ScAsSe2S (P21/m); HSE06; limited density-of-states mass of the electrons in HSE06: 0.42 mₑ